DFT results

crystal	case	method	remark	est. post-escape outward K.E. of H2O (recoil energy 0.671 eV) [eV]
HCl-modified a-HfO2 (7.5 HCl per nm² added to the bare surface)	recoil ejection of H2O from the surface, outward-normal kick to the whole H2O, not covalently bound, O 0.14 Å below the topmost atom, 1.19 nm² surface cell at 0 K	r2SCAN molecular dynamics	not checked against measurements; may be off, as the trajectory didn't conserve energy well; a learned potential made the glass	0.02